DFT results

When Cd₂Hg₂SeTe₃ (No. 115) is calculated with CAM-B3LYP, the theoretical widest gap near the Fermi level is 2.699 eV and the theoretical gap between filled and empty levels is 2.699 eV. We ran HSE06 on CCr₂LaLuSi₂ (No. 63) and found that its formation energy is -0.22 eV per atom. When the (110) surface of Hf2Zr2N3 (C2/m) (9.2 Å film) is calculated with PBEsol, the density of states within about 0.2 eV of the Fermi level is 0.565 states/eV per atom. When an Au substitutional on Mo (6-fold site) in beta′-molybdenum(VI) oxide (No. 14) (1 in 8) is calculated with PBEsol (remark: doubtful: the moment doesn't fit the electron count, so bands are partly filled on this k-mesh), the net spin moment of the cell is 0.778 μB and the largest spin moment on one atom is 0.205 μB. We ran PBEsol on In3Sn (I4/mmm) (remark: doubtful) and found that its density of states within about 0.4 eV of the Fermi level is 0.396 states/eV per atom. We ran r²SCAN+SOC on a Pb substitutional on Nb in niobium diboride (No. 164) (1 in 18) and found that its substitution energy is 8.64 eV. We ran PBEsol on LaY5Sb3As3 (Cm) and found that its formation energy is -1.36 eV per atom. We ran PBEsol on neutral interstitial Xe in Co₃FeMgO₈ (No. 166) (26-atom cell, from the pure elements) and found that its formation energy is 5.38 eV. When a Sn substitutional on I (site 3 of 4) in BaI₄O₁₂Pd (No. 1) (8.33% Sn) is calculated with r2SCAN, the net spin moment of the cell is 1 μB and the largest spin moment on one atom is 0.393 μB. When the (1 1 0) facet of Mg₅Ni (No. 123) (4.4 Å film) is calculated with MVS, the work function is 3.42 eV. We ran HSE06 on PdSc₃Sn₂ (No. 123) and found that its density of states within about 0.4 eV of the Fermi level is 0.568 states/eV per atom. We ran SOGGA on a Co substitutional on Cr (next to 2 Cr and 6 V) in Cr₃Mn₂V₃ (No. 47) (1 in 12) (remark: doubtful: it includes the strain energy of another functional's geometry) and found that its substitution energy is 4.31 eV. We ran MACE-MPA-0 (machine-learned potential) on GaO₂Pd (No. 166) and found that its formation energy is -1.31 eV per atom. When a sheet of BiSe₄Te (No. 2) (1 layer) is calculated with HSE06+D3(BJ), the density of states within about 0.2 eV of the Fermi level is 0.473 states/eV per atom. We ran HSE06 on CsCuS₄ (No. 19) and found that its theoretical widest gap near the Fermi level is 2.938 eV and its theoretical gap between filled and empty levels is 2.938 eV. When C₃Sc₄ (No. 220) is calculated with TASK, the median energy of the optical transitions is 3.548 eV.